compound  space group  system  theory  remark  energy of substitution [eV]
Na3CrCl6  #163  Br_Cl, 1 in every 24 substituted  DFT-PBEsol  -  0.40
Pb2As3O6Br  #11  Te_Br, 1 in every 4 substituted  DFT (r2SCAN)  -  2.57
Pb4SSe3  Cmmm  Te substituting for Se (site 1 of 2), 1 in 12  DFT-PBEsol  -  0.55
W2Ru5Co  #38  Ta_W (site 1 of 2), 1 in every 8 substituted  DFT (LDA)  doubtful: it includes the strain energy of another functional's geometry  -0.31
CdZn2S3  #186  Mg_Zn (site 2 of 2), 1 in every 16 substituted  hybrid DFT (HSE06)  doubtful: it includes the strain energy of another functional's geometry  -1.24
In3GaAs4  Amm2  S substituting for As (site 4 of 5), 1 in 16  DFT (r2SCAN)  -  0.06
Sc3MnS6  #146  Hf_Sc (site 1 of 3), 1 in every 9 substituted  DFT (r2SCAN)  -  -0.20
Zn4SSe3  P-43m  As substituting for S, 1 in 4  DFT (r2SCAN)  -  2.46
PbSn2S3  #164  Ag_Pb, 1 in every 4 substituted  mBEEF  doubtful: it includes the strain energy of another functional's geometry  0.93
TaB2  P-3m1  Ba substituting for Ta, 1 in 18  DFT (r2SCAN)  -  7.60
chalcopyrite zinc tin antimonide  -  Pb_Zn, 1 in every 10 substituted  PET-OMat-S (machine-learned potential)  -  0.78
CoNiB  #43  Al_Co, 1 in every 8 substituted  PET-OMat-S (machine-learned potential)  -  -0.11
Zr3TiSb2As2  #156  Y_Zr (site 2 of 3), 1 in every 12 substituted  MS-PBEl  -  -0.34
Hf4GeSi  P4/mcc  Ti substituting for Hf, 1 in 16  r²SCAN+SOC  doubtful: it includes the strain energy of another functional's geometry  0.29
Nb2Zn3Ga  #166  Zr_Nb, 1 in every 8 substituted  MS1  doubtful: it includes the strain energy of another functional's geometry  -0.41
Ti2Ga  #139  Al_Ga, 1 in every 9 substituted  BEEF-vdW  doubtful: it includes the strain energy of another functional's geometry  0.19
TiNbWAl5  P4/mmm  Re substituting for W, 1 in 4  MACE-MPA-0 (machine-learned potential)  -  -0.04
rock-salt zirconium(IV) carbide  -  Ag_Zr, 1 in every 16 substituted  DFT-PBEsol  -  7.02
KMnF3  Pnma  Cd substituting for Mn, 1 in 8  DFT-PBEsol  not the ground state; doubtful: two programs disagree under PBEsol  0.38
A15 Mo3Al  Pm-3n  Pd substituting for Mo, 1 in 24  PET-OMAD-S (machine-learned potential)  -  0.72
PdBiS  #198  I_S, 1 in every 8 substituted  hybrid DFT (HSE06)  -  0.66
dicalcium stannate  #55  Te_Sn, 1 in every 8 substituted  DFT-PBEsol  -  2.62
MgHf4InC2  P-6m2  Hg substituting for In, 1 in 4  r²SCAN+SOC  doubtful: it includes the strain energy of another functional's geometry  0.35
AgCu2Al5  Cm  Ga substituting for Al (next to 3 Ag, 5 Al and 5 Cu), 1 in 15  PET-OMAD-S (machine-learned potential)  -  0.19
Hf4SnS7Se3  #156  Bi_Hf (site 3 of 4), 1 in every 12 substituted  DFT (LDA)  doubtful: it includes the strain energy of another functional's geometry  4.77
Nb3Au  Pm-3n  Ca substituting for Nb, 1 in 24  PET-MAD-S 1.6 (machine-learned potential)  -  1.05
corundum-type divanadium trioxide  -  Pb_V, 1 in every 16 substituted  r²SCAN+rVV10  -  4.69
Ni2Al9  #14  Zn_Al (site 5 of 5), 1 in every 36 substituted  hybrid DFT (HSE06)  -  0.20
Ti3Pd5  P4/mmm  As substituting for Ti (next to 10 Pd and 4 Ti), 1 in 12  PET-MAD-S 1.6 (machine-learned potential)  -  1.01
diarsenic triselenide  #12  W_As (3-fold site), 1 in every 12 substituted  rVV10  doubtful  1.49
Ni2ZrGe2  #139  Al_Ge, 1 in every 10 substituted  PET-MAD-S 1.6 (machine-learned potential)  -  0.01
Cd2HgSe3  #146  Zn_Cd (site 2 of 2), 1 in every 8 substituted  DFT (LDA)  doubtful: it includes the strain energy of another functional's geometry  -0.19